Simulation summary

With LDA+SOC, we obtain for a nanosheet of As2Te3 an E_vac − E_VBM of 4.91 eV.
Calculations on HfSi4C5 (space group I-4) with GFN1-xTB (tight binding) yield an electron band mass of 2.88 m0.
In experiments on unstrained NNaO3 (nitratine, R-3c), the refractive index is 1.5 (at 589 nm, mean refractive index). Calculations on NNaO3 (space group #155) (applied [1-100]–[0001] shear of +4.5%) with DFT (PBE) yield a lowest zone-centre optic mode frequency (negative when imaginary) of 45.04 cm⁻¹, a mean high-frequency relative permittivity of 2.200 and an orientationally averaged refractive index in the long-wavelength limit of 1.483.
Calculations on GeIn2O6Zn (space group #187) (lattice fixed to that of ZnIn2SnO6) with HSEsol yield a theoretical minimum vertical band gap of 0.362 eV.
Calculations on AlGaO6Zn3 (space group #160) (uniaxially strained by -1.5% along [0001]) with DFT (PBEsol) yield a mean atomic volume of 10.8 Å3/atom.
Calculations on SrCaTi2O6 (space group Amm2) with MACE-MPA-0 (machine-learned potential) yield a formation energy per atom of -3.27 eV per atom.
Calculations on brannerite-type O6ThTi2 (uniaxially strained by +3% along [001]) with DFT-LDA yield a harmonic mean of the directional hole effective masses of 1.407 m0.
Calculations on Mn2Ta2O7 (space group Fd-3m) (+1.6% biaxial strain in the (001) plane, other dimensions held) with DFT (PBE) (remark: not the ground state) yield an average nearest-neighbor distance of 2.061 angstrom, a min. Mn–1NN distance of 2.263 angstrom and a longest Mn–neighbour distance in the first coordination sphere of 2.263 angstrom.
Calculations on AlCu2O4Sc (space group #164) with GW (G0W0@PBE) yield a theoretical band gap of 3.15 eV.
Calculations on BaHgOSe (space group #6) with DFT (PBE) yield a mean atomic volume of 25.2 Å3/atom.
With PET-OMAD-S (machine-learned potential), we obtain for Ge5Si4Sn (space group #119) a Hill shear modulus of 36.92 GPa, a Hill-averaged Young's modulus of 94.02 GPa, an elastic stiffness c11 of 126.6 GPa, an elastic stiffness c12 of 30.79 GPa, an elastic stiffness c13 of 50.55 GPa and an elastic stiffness c33 of 104.6 GPa.
Calculations on Co4GeSn (space group #187) (external pressure of 7.5 GPa) with DFT (PBEsol) yield a near-Fermi-level density of states (DOS, window half-width ≈ 0.2 eV) of 1.208 states/eV per atom.
With revPBE+D3(BJ), we obtain for Al4SSe3 (space group #156) an electron band mass of 0.69 m0.
Calculations on AuKO6Se (space group #149) (external pressure of 4 GPa) with HSE06@PBE yield a theoretical minimum vertical band gap of 3.077 eV.
With DFT (PBE), we obtain for hexagonal La2O2S (space group #164) (applied [11-20]–[1-100] shear of +6.75%) an average nearest-neighbor distance of 2.518 angstrom, a min. S–1NN distance of 2.999 angstrom and a longest S–neighbour distance in the first coordination sphere of 3.107 angstrom.
With DFT-LDA, we obtain for SiVZr (space group #129) a theoretical band gap of 0.00 eV.
When N4Sn3 (γ, spinel, Fd-3m) is measured, the band gap is 1.6 eV (direct, approximate). With DFT-LDA, we obtain for N4Sn3 (space group #220) a theoretical band gap of 0.20 eV.
Calculations on Li2Mg3As2Te (space group P4/mmm) with DFT-LDA (remark: doubtful: it includes the strain energy of another functional's geometry) yield a formation energy per atom of -0.58 eV per atom.
With DFT (PBE), we obtain for FeNiPt2 (space group #123) (applied [100]–[001] shear of +0.75%) an average nearest-neighbor distance of 2.662 angstrom, a min. Pt–1NN distance of 2.662 angstrom and a longest Pt–neighbour distance in the first coordination sphere of 2.733 angstrom.
Calculations on CdMoO6Te (space group #113) (under biaxial strain of +1% in the (001) plane) with PET-MAD-S 1.6+D3(BJ) (machine-learned potential) yield a lowest zone-centre optic mode frequency (negative when imaginary) of 44.50 cm⁻¹.
Calculations on Nb3P5Ta2 (space group #12) with DFT-LDA (remark: doubtful: it includes the strain energy of another functional's geometry) yield a formation energy per atom of -0.65 eV per atom.
Calculations on Ge2SiSn (space group #122) (under biaxial strain of -1.5% in the (001) plane) with GFN1-xTB (tight binding) yield a strain energy per atom of 3.596 meV per atom and a mean in-plane stress (negative in compression) of -1.544 GPa.
With DFT (PBEsol), we obtain for AlInS3 (space group #194) (uniaxially strained by +1% along [11-20]) a lowest zone-centre optic mode frequency (negative when imaginary) of 10.58 cm⁻¹.
With r2SCAN meta-GGA, we obtain for Cd3Hg3SeTe5 (space group #156) (remark: doubtful: the gap is so narrow that the bands may be inverted) an electron band mass of 0.03 m0.